ReCl3 in R-3m, #166 | MS2 (remark: it relaxed far from the starting structure) | lattice constant a: 10.223 Å | lattice constant c: 22.799 Å [experiment: a = 10.27, c = 20.37 Å]
CuAl2O4 spinel | PBE0 | spin moment of Cu: 0.78 μB